Crystal & Space group & System & Theory & Result & observed \\
\hline
Sn4As3 & No. 166 & (10-11) surface, 3.6 Å film & r²SCAN & calculated bandgap energy 0.00 eV & bulk Sn4As3 (laitakarite type, R-3m): band gap = 0 eV (a metal, no gap) \\
InGaNSb & R3m & - & PET-MAD-S 1.6 (machine-learned potential) & Voigt–Reuss–Hill shear modulus 26.21 GPa; modulus of elasticity (Hill average) 69.84 GPa; elastic constant C11 108.5 GPa; elastic constant C12 46.26 GPa; elastic constant C13 45.27 GPa; elastic constant C33 137.0 GPa & - \\
PtSSe & No. 12 & Sb dopant on a Pt site (next to 2 S and 4 Se), 12.5% Sb & PBE+D3(BJ) & lattice parameter a 11.76 angstrom; b-axis lattice constant 3.672 angstrom; lattice constant c 6.371 angstrom; average bond length at the dopant site (6 nearest neighbors) 2.652 angstrom; change in average atomic volume 3.606 % & - \\
ZnCo2S4 & No. 141 & - & GGA-PBE & lattice parameter a 6.808 angstrom; lattice constant c 9.631 angstrom & - \\
Cd2ZnCl6 & No. 12 & nanosheet, 1 layer & PET-OMAD-S+D3(BJ) (machine-learned potential) & formation energy -1.10 eV/atom & - \\
ZnCdIn4O8 & No. 216 & - & GGA-PBE & optical anisotropy Δn (ne − no) 0.000 & - \\
cubic silicon nitride & - & neutral vacancy on the N sublattice, 28-atom cell, Si-rich & PET-OMat-S (machine-learned potential) & E_f 2.33 eV & - \\
Ta3Ti & Fm-3m & - & optB88-vdW & mean density of states in a window of roughly ±0.2 eV centred on EF 1.751 states/eV per atom; mean magnitude of the group velocity on the Fermi surface 4.228 10⁵ m/s & - \\